DFT results

The etch step (*O)3SiF + HF(g) + HF(g) → (*O)2SiF2 + *OH + HF(g) (HF breaking the Si-O back bond, with a second HF as the proton's relay) on α-cristobalite SiO2(101) surface with a coverage of 4.9 F/nm² (in-plane cell area of 1.63 nm²) was studied in r2SCAN+rVV10 (remark: not checked against measurements), where its E(slab with both reactants co-adsorbed) − E(slab) − ΣE(isolated molecules) equals -0.74 eV, its E(separated products) − E(separated reactants) equals 0.03 eV, its ΔE on going from isolated reactants to isolated products at the preferred site among those tested equals -0.40 eV and its reaction energy before product desorption (relative to isolated reactants) equals -0.33 eV.
Within rev-vdW-DF2//r2SCAN+rVV10, the etch step (*Ge)2(*GeH)GeH + HF(g) + NH3(g) → (*Ge)2(*GeH)GeF + H2(g) + NH3(g) (HF replacing H, with NH3 as the proton's relay) on Ge(100)(2×1) with two H atoms per dimer (one on each Ge) (in-plane cell area of 1.28 nm²) (remark: not checked against measurements) is found to have an E(slab with both reactants co-adsorbed) − E(slab) − ΣE(isolated molecules) of -0.95 eV, an E(separated products) − E(separated reactants) of -0.40 eV, a reaction energy before product desorption (relative to isolated reactants) of -0.85 eV and an energy to remove the two co-adsorbed product molecules to the gas phase of 0.46 eV.
Within HSE06-D3(BJ)//r2SCAN+rVV10, the etch step (*Si)2(*SiH)SiH + HF(g) + HF(g) → (*Si)2(*SiH)SiF + HF(g) + H2(g) (HF replacing H, with a second HF as the proton's relay) on Si(100)-(2×1) passivated with one H per dimer atom (two per dimer) (cell area 1.18 nm²) (remark: not checked against measurements) is found to have an initial-state coadsorption energy E_coads for both molecules (negative values indicate binding) of -0.47 eV, an E_rxn, isolated reactants to isolated products of -0.85 eV, a ΔE from separated reactants to adsorbed products, prior to desorption of -1.23 eV and a co-desorption energy of the two gaseous products of 0.38 eV.
The etch step (*Ge)2Si(OH)2 + H2O(g) + H2O(g) → (*Ge)Si(OH)3 + *GeH + H2O(g) (H2O breaking the Si-Ge back bond, with a second H2O as the proton's relay; once the site has reacted with 1 H2O) on (2×1)-reconstructed Si0.5Ge0.5(100) surface with each dimer atom terminated by one hydrogen atom (1.22 nm² slab cell, reaction at the Si with starting bonds of 1.64 and 1.65 Å to O and 2.38 and 2.39 Å to Ge, of which the 2.38 Å one is cleaved) was studied in rev-vdW-DF2//r2SCAN+rVV10 (remark: not checked against measurements; one random arrangement of the alloy), where its E(slab with both reactants co-adsorbed) − E(slab) − ΣE(isolated molecules) equals -1.04 eV, its E(separated products) − E(separated reactants) equals -0.64 eV, its reaction energy before product desorption (relative to isolated reactants) equals -0.88 eV and its desorption energy of the gas-phase product equals 0.25 eV.
The etch step (*N)2(*NH)SiF + HF(g) + HF(g) → (*N)2SiF2···*NH2 + HF(g) (HF adding across the Si-N back bond (to *NH), with a second HF as the proton's relay) on β-Si3N4(0001) with 6.0 × 10¹⁴ F/cm² and 6.0 × 10¹⁴ NH/cm² (in-plane cell area of 1.50 nm²) was studied in rev-vdW-DF2//r2SCAN+rVV10 (remark: not checked against measurements), where its E(slab with both reactants co-adsorbed) − E(slab) − ΣE(isolated molecules) equals -0.65 eV, its E(separated products) − E(separated reactants) equals 0.23 eV, its reaction energy before product desorption (relative to isolated reactants) equals -0.12 eV and its desorption energy of the gas-phase product equals 0.36 eV.
Within RPBE//r2SCAN+rVV10, the etch step (*NH)(*O)SiF2 + HF(g) + HF(g) → (*O)SiF3···*NH2 + HF(g) (HF adding across the Si-N back bond, with a second HF as the proton's relay; once the site has reacted with 1 HF) on amorphous Si2N2O surface with 1.7 NH2/nm², 3.4 OH/nm² and 3.4 NH/nm² (at the Si initially coordinated to two F (1.58, 1.60 Å), one O (1.62 Å) and one N (1.68 Å), 1.18 nm² surface cell) (remark: not checked against measurements; one patch of a glass that a learned potential made; one site of one small amorphous model; the surface is metastable, as it has a lower form) is found to have an E(slab with both reactants co-adsorbed) − E(slab) − ΣE(isolated molecules) of -0.58 eV and a ΔE on going from isolated reactants to isolated products at the preferred site among those tested of 0.04 eV.
Within RPBE//r2SCAN+rVV10, the etch step *GeF + *O + HF(g) + H2O(g) → *GeF-F + *O-H + H2O(g) (HF splitting its H-F bond over GeF and O, with H2O as the proton's relay) on fluorinated rutile GeO2(110), with 5.6 terminal F and 5.6 bridging F per nm² (1.07 nm² cell) (remark: not checked against measurements; sensitive to the slab's thickness) is found to have an initial-state coadsorption energy E_coads for both molecules (negative values indicate binding) of -0.28 eV.
The etch step (*C)3Si(OH) + HF(g) + HF(g) → (*C)2SiF(OH) + *CH + HF(g) (HF breaking the Si-C back bond, with a second HF as the proton's relay) on (0001)-oriented 4H-SiC whose topmost Si atoms each carry one OH (in-plane cell area of 0.98 nm²) was studied in r2SCAN+rVV10 (remark: not checked against measurements; on the hexagonally stacked one of this polytype's two terraces), where its E(slab with both reactants co-adsorbed) − E(slab) − ΣE(isolated molecules) equals -1.11 eV, its E(separated products) − E(separated reactants) equals 1.42 eV, its ΔE on going from isolated reactants to isolated products at the preferred site among those tested equals 1.32 eV, its reaction energy before product desorption (relative to isolated reactants) equals 0.93 eV and its desorption energy of the gas-phase product equals 0.49 eV.